DFT results

La6ScZn2 (C2/m) by DFT (r2SCAN) → closest Sc–Zn contact distance 2.89 Å, closest La–Zn contact distance 3.17 Å, dNN(La–La) 3.33 Å
SrPd6As4 (P-6m2) by DFT (r2SCAN) → formation enthalpy -0.55 eV per atom
Ca2MgPd2 (Immm) by DFT (r2SCAN) → compression modulus 59 GPa
Ca2Sc2Si2O (I4/mmm) by DFT (r2SCAN) → principal component of the electric field gradient at the calcium site 0.21 ×10²¹ V/m², EFG asymmetry parameter η at the Ca site 0.00, magnitude of CQ(Ca) 0.207 MHz, highest Ca NQR frequency 0.044 MHz, principal component of the electric field gradient at the scandium site -2.39 ×10²¹ V/m², EFG asymmetry parameter η at the Sc site 0.56
Ba2AgGa7 (P-4m2) by DFT (r2SCAN) → formation enthalpy -0.46 eV per atom
SnSb6Te10 (R-3m) by r2SCAN+rVV10 → C11 78.0 GPa, C12 19.5 GPa, C13 20.4 GPa, C33 36.4 GPa, C44 23.6 GPa, C14 -12.0 GPa
Ta4W3 (I4/mmm) by DFT (r2SCAN) → reflectance at 450 nm 50 %, reflectance at 550 nm 53 %, reflectance at 633 nm 55 %, reflectance at 650 nm 55 %
Ni7Ge (P-6m2) by DFT (r2SCAN) → reflectance at 450 nm 59 %, reflectance at 550 nm 66 %, reflectance at 633 nm 65 %, reflectance at 650 nm 66 %
Na2LiSbCl6 (R3) by r2SCAN+rVV10 → principal component of the electric field gradient at the lithium site 0.013 ×10²¹ V/m², EFG asymmetry parameter η at the Li site 0.00, magnitude of CQ(Li) 0.013 MHz, highest Li NQR frequency 0.006 MHz, principal component of the electric field gradient at the antimony site -0.074 ×10²¹ V/m², EFG asymmetry parameter η at the Sb site 0.00
FrZnGaF6 (Imma) by r2SCAN shifted to the HSE06 gap → long-wavelength refractive index 1.50, electronic part of the relative permittivity (εel) 2.25, 589 nm refractive index 1.51, Δn (long-wavelength limit) 0.005, birefringence at 589 nm 0.005, Abbe number Vd 93
RbLiHgTe2 (I-4m2) by r2SCAN+rVV10 → hole eff. mass (ab plane) 1.6 m_e, hole eff. mass (c direction) 0.24 m_e
La3BeInS7 (P63) by DFT (r2SCAN) → compression modulus 54 GPa
Mg14CoAlO16 (P4/mmm) by r2SCAN+U → largest spin magnetic moment in an atom-centered sphere 1.80 μ_B
HfZrMoNi (F-43m) by DFT (r2SCAN) → imaginary dielectric function ε2 (interband only) at 3 eV 14, imaginary dielectric function ε2 (interband only) at 5 eV 11
C24H24F6PS16 (P-1) by r2SCAN+rVV10 → imaginary dielectric function ε2 (interband only) at 0.5 eV 0.15, imaginary dielectric function ε2 (interband only) at 0.75 eV 0.25, imaginary dielectric function ε2 (interband only) at 1 eV 1.8, imaginary dielectric function ε2 (interband only) at 1.25 eV 1.4, imaginary dielectric function ε2 (interband only) at 1.5 eV 0.11, imaginary dielectric function ε2 (interband only) at 2 eV 0.17
Ac3GeSe2 (Immm) by r2SCAN+rVV10 → density of states at the Fermi level 0.31 per eV per atom
LaY2ScSe4 (P2/m) by DFT (r2SCAN) → formation enthalpy -1.98 eV per atom
Li4MnPdO6 (C2) by r2SCAN+U → average electron effective mass 1.80 m_e
InBrF2 (C2/m) by hybrid DFT (HSE06) → theoretical direct band gap 4.37 eV, theoretical band gap with SOC 4.13 eV
LaCuAl2 (Cmcm) by DFT (r2SCAN) → principal component of the electric field gradient at the lanthanum site 5.96 ×10²¹ V/m², EFG asymmetry parameter η at the La site 0.03, magnitude of CQ(La) 29.7 MHz, highest La NQR frequency 6.36 MHz, principal component of the electric field gradient at the copper site -0.87 ×10²¹ V/m², EFG asymmetry parameter η at the Cu site 0.98
Rb2SrPa2O7 (I4/mmm) by r2SCAN shifted to the HSE06 gap → long-wavelength refractive index 1.84, electronic part of the relative permittivity (εel) 3.39, 589 nm refractive index 1.87, Δn (long-wavelength limit) 0.058, birefringence at 589 nm 0.060, Abbe number Vd 40
Cs2Th(PO4)2 (I41/amd) by DFT (r2SCAN) → electron DOS mass mde 0.66 m_e, effective conduction band density of states (300 K) 1.3e+19 per cm³, ΔE to next CB 1.11 eV, mh 2.7 m_e, hole density-of-states effective mass 7.7 m_e, VB effective density of states at 300 K 5.4e+20 per cm³
Zr3Rh2Au (P4/mmm) by DFT (r2SCAN) → formation enthalpy -0.69 eV per atom
boron trifluoride (P21/c) by r2SCAN+rVV10 → compression modulus 11 GPa